Computed values

DFT (LDA) predicts that SnAl$_3$Cu$_{12}$ (P$\bar{6}$m2, no. 187) (remark: doubtful: it includes the strain energy of another functional's geometry) has a Cu$_3$Sn–Cu$_3$Al mixing energy (P63/mmc endmembers as reference) of 16.52 meV atom⁻¹.